Calculated properties

We ran CCSD(T)//ωB97X-D3(BJ) on the electron-impact fragmentation of SbOF gas into the cation SbF⁺ and the atomic anion O⁻ (remark: not checked against measurements) and found that its thermodynamic threshold (T = 0 K) is 11.99 eV.

We ran ωB97M-V//ωB97X-D3(BJ) on the gas-phase dissociative electron attachment e⁻ + CuCp(PMe3) → Cu(PMe3) + Cp⁻ (remark: not checked against measurements) and found that its thermodynamic threshold (T = 0 K) is 1.94 eV.

When the gas-phase dissociative ionization e⁻ + SiF3(NEtMe) → SiF3⁺ + NEtMe + 2 e⁻ is calculated with r2SCAN-D4//ωB97X-D3(BJ) (remark: not checked against measurements), the thermodynamic threshold (T = 0 K) is 13.40 eV.

We ran ωB97M-V//ωB97X-D3(BJ) on the gas-phase dissociative ionization e⁻ + GeCl2(NMe2) → GeCl2 + NMe2⁺ + 2 e⁻ (remark: not checked against measurements; a ground state's spin is unsure; the ion is taken intact, though it has a lower isomer) and found that its thermodynamic threshold (T = 0 K) is 9.97 eV.

When the gas-phase dissociative electron attachment e⁻ + GeMe(OMe)2 → GeMe(OMe) + OCH3⁻ is calculated with ωB97M-V//ωB97X-D3(BJ) (remark: not checked against measurements), the thermodynamic threshold (T = 0 K) is 0.57 eV.

When the gas-phase reaction e + FeCl(CO) → CO⁺ + FeCl + 2e is calculated with r2SCAN-D4//ωB97X-D3(BJ) (remark: not checked against measurements; a ground state's spin is unsure), the thermodynamic threshold (T = 0 K) is 15.96 eV.

When the gas-phase dissociative electron attachment e⁻ + Co(OMe)2 → Co(OMe) + OCH3⁻ is calculated with B2GP-PLYP-D3(BJ)//ωB97X-D3(BJ) (remark: not checked against measurements; a ground state's spin is unsure), the thermodynamic threshold (T = 0 K) is 2.57 eV.

When the gas-phase electron-impact dissociative ionization GeH2I + e⁻ → GeH2⁺ (weakly bound complex) + I + 2e⁻ is calculated with r2SCAN-D4//ωB97X-D3(BJ) (remark: not checked against measurements), the thermodynamic threshold (T = 0 K) is 11.00 eV.